{"compound": "Gd4Ga2O9", "space_group": "P21/c", "system": "(001) surface", "method": "r²SCAN", "surface energy [J/m2]": 1.12}
{"compound": "MgNi₄Ti₃ (0001) surface", "space_group": "R3̄m", "method": "RPBE", "RPBE adsorption energy of N [eV]": -1.39}
{"compound": "carlfriesite (CaO₈Te₃)", "method": "derived from HSE06, and from the study of self-trapping (r²SCAN+rVV10, with the carrier's self-interaction removed)", "calculated band gap Eg less the depth of the STH state [eV]": 2.41}
{"compound": "Fe4GeAs3", "space_group": "Pm", "system": "(10-1) surface", "method": "r²SCAN", "surface energy [J/m2]": 1.08}